Simulation summary

Q: What does GGA-PBEsol give for the band of the bend of OH bonded to Ga and In (the 3rd highest in wavenumber of 4 such; one mode per cell) at the reacting site before the step O-SiH2(NEt2)* + H2O → O-SiH2(OH)* + HNEt2 (earlier: SiH2(NEt2)2 binds at O-H and loses NEt2 as HNEt2) on amorphous InGaZnO4 surface with 6.9 OH groups per nm² (1.2 nm² per periodic cell) (remark: not checked against measurements; one small patch, and a learned potential made the glass)?
A: The infrared band strength per cell for out-of-plane polarisation is 3.1 km/mol.

Task: estimate the rev-vdW-DF2 result for the band of the Hf-O stretch of OH bonded to two Hf (mixed with the skeletal bend at Hf bonded to three Cl and two O; one mode per cell) at the reacting site after the step Hf-O-H* + HfCl4 → Hf-O-HfCl3* + HCl (earlier: HfCl4 binds at O-H and loses Cl as HCl, then H2O replaces the grafted group's Cl with OH, releasing HCl (three times)) on α-cristobalite SiO2(101) with a single-silanol density of 4.9 nm⁻² (1.6 nm² per periodic cell) (remark: not checked against measurements; the product may have lower forms).
Answer: infrared band strength per cell for out-of-plane polarisation 0.7 km/mol

Task: estimate the HSE06-D3(BJ) result for the band of the rock of CH3 bonded to Si (mixed with the antisymmetric Si-C stretch of CH3 bonded to Si; the 3rd highest in wavenumber of 3 such; one mode per cell) at the reacting site after the step N-H* + SiMe3Cl → N-SiMe2Cl* + CH4 on (0001)-oriented β-Si3N4 with 6.0 NH2 and 6.0 NH surface species per nm² (1.5 nm² per periodic cell) (remark: not checked against measurements; the product may have lower forms).
Answer: infrared band strength per cell for out-of-plane polarisation 1.7 km/mol

Task: estimate the rev-vdW-DF2 result for the band of the antisymmetric Mo-C stretch of C bonded to three Mo, O and W (the 3rd highest in wavenumber of 3 such; one mode per cell) at the reacting site after the step W(CO)6 → W(CO)5* + CO* on uncovered (110) face of molybdenum (1.1 nm² per periodic cell) (remark: not checked against measurements; the product may have lower forms).
Answer: infrared band strength per cell for out-of-plane polarisation 0.1 km/mol

Q: What does r2SCAN+rVV10 give for the band of the Al-O stretch of OH bonded to Al (one mode per cell) at the reacting site after the step O-H* + HfCl4 → O-HfCl3* + HCl on amorphous Al2O3 surface with 7.2 OH groups per nm² (1.1 nm² per periodic cell) (remark: not checked against measurements; one small patch, and a learned potential made the glass; other bonds also changed, which the equation doesn't show; the product may have lower forms)?
A: The infrared band strength per cell for out-of-plane polarisation is 19 km/mol.

Task: estimate the rev-vdW-DF2 result for the band of the skeletal bend at Zr bonded to six O (mixed with the skeletal bend at Zr bonded to seven O; symmetric Hf-O stretch of O bonded to Hf and two Zr; one mode per cell) at the reacting site after the step O-H* + HfCl4 → O-HfCl3* + HCl on hydroxylated m-ZrO2(001) (7.5 μ-OH per nm²) (1.1 nm² per periodic cell) (remark: not checked against measurements; the product may have lower forms).
Answer: infrared band strength per cell for out-of-plane polarisation 98 km/mol

Task: estimate the GGA-PBEsol result for the band of the umbrella of CH3 bonded to C (mixed with the C-C stretch of CH bonded to two C and Ru; bend of CH bonded to two C and Ru; one mode per cell) at the reacting site after the step Ru(EtCp)2 → C14H17Ru* + H* (Ru(EtCp)2 dissociates at a C-H bond of an ethyl's CH3) on iridium(111) carrying a quarter monolayer of oxygen in fcc hollows, (2×2) (1.0 nm² per periodic cell) (remark: not checked against measurements; the product may have lower forms).
Answer: infrared band strength per cell for out-of-plane polarisation 0.2 km/mol

Q: What does rev-vdW-DF2 give for the band of the wag of H bonded to Ru and Si (mixed with the symmetric Ru-Si stretch of SiH bonded to three Ru; the lower in wavenumber of 2 such; one mode per cell) at the reacting site before the step Cl* + SiH3* → SiH3Cl (earlier: SiH3Cl dissociates at its bond to Cl) on uncovered (0001) face of ruthenium (1.0 nm² per periodic cell) (remark: not checked against measurements)?
A: The infrared band strength per cell for out-of-plane polarisation is 0.6 km/mol.

Q: What does rev-vdW-DF2 give for the band of the bend of OH bonded to Si (5 modes per cell) at the reacting site before the step O-H* + MoO2Cl2 → O-MoO2Cl* + HCl on silicon (111) surface terminated with one OH group per outermost atom (1.2 nm² per periodic cell) (remark: not checked against measurements; an idealized termination)?
A: The infrared band strength per cell for out-of-plane polarisation is 140 km/mol.

Q: What does rev-vdW-DF2 give for the band of the Hf-O stretch of O bonded to Hf and three La (mixed with the La-O stretch of O bonded to Hf and three La; one mode per cell) at the reacting site before the step O-H* + O-HfCl3* → (O)2HfCl2* + HCl (earlier: HfCl4 binds at O-H and loses Cl as HCl) on hydroxyl-covered (0001) facet of hexagonal-phase La2O3 (10.0 OH/nm²) (1.2 nm² per periodic cell) (remark: not checked against measurements; one of several forms of this termination)?
A: The infrared band strength per cell for out-of-plane polarisation is 63 km/mol.

Task: estimate the r2SCAN+rVV10 result for the band of the rock of CH3 bonded to two Rh (2 modes per cell) at the reacting site after the step OMe* → O* + CH3* (earlier: OMe is adsorbed alone) on bare Rh(111) (1.0 nm² cell) (remark: not checked against measurements; the product may have lower forms).
Answer: infrared band strength per cell for out-of-plane polarisation 0.0 km/mol

Task: estimate the r2SCAN+rVV10 result for the band of the symmetric N-C stretch of CH3 bonded to N (3 modes per cell) at the reacting site after the step S-H* + Hf(NMe2)4 → S-Hf(NMe2)3* + HNMe2 on Ge(100)-(2×1) with coadsorbed SH and H (one pair per dimer, all SH along one edge of the dimer row) (1.3 nm² per periodic cell) (remark: not checked against measurements; the product may have lower forms).
Answer: infrared band strength per cell for out-of-plane polarisation 30 km/mol

Task: estimate the GGA-PBEsol result for the band of the wag of H bonded to B and Si (mixed with the motion of the slab's own bonds; twist of BH2 bonded to two Si; one mode per cell) at the reacting site after the step B2H6(g) → BH3* + BH3(g) (at the two atoms of one dimer (bare Si and bare Si)) on otherwise H-covered Si0.25Ge0.75(001)-2×1 (2.5 nm² cell) (remark: not checked against measurements; the product may have lower forms).
Answer: infrared band strength per cell for out-of-plane polarisation 0.0 km/mol

Task: estimate the GGA-PBEsol result for the band of the O-H stretch of OH bonded to Hf (one mode per cell) at the reacting site before the step O-H* + SiMe3(NMe2) → O-SiMe3* + HNMe2 on hydroxylated m-HfO2(-111) with 2.3 terminal and 2.3 bridging OH groups per nm² (1.3 nm² per periodic cell) (remark: not checked against measurements).
Answer: infrared band strength per cell for out-of-plane polarisation 10 km/mol

Q: What does r2SCAN+rVV10 give for the band of the O-H stretch of hydrogen-bonded OH bonded to Si (the highest in wavenumber of 3 such; one mode per cell) at the reacting site after the step O-H* + Hf(NMe2)4 → O-Hf(NMe2)3* + HNMe2 on 4H-SiC(0001), with one OH on each top Si atom (1.0 nm² cell) (remark: not checked against measurements; an idealized termination; the product may have lower forms)?
A: The infrared band strength per cell for out-of-plane polarisation is 13 km/mol.

Task: estimate the GGA-PBEsol result for the band of the C-C stretch of CH3 bonded to C (mixed with the rock of CH3 bonded to C; the higher in wavenumber of 2 such; 2 modes per cell) at the reacting site after the step N-H* + Hf(NEtMe)4 → N-Hf(NEtMe)3* + HNEtMe on AlN(10-10), with one NH2 on each top Al and one H on each top N (0.9 nm² cell) (remark: not checked against measurements; the product may have lower forms; rough, from few k-points).
Answer: infrared intensity per cell, sum of the two in-plane polarizations 11 km/mol